DFT results

| crystal | functional | formation energy [eV per atom] |
|---|---|---|
| eta-W₃Ni₃C | r2SCAN meta-GGA | 0.0 |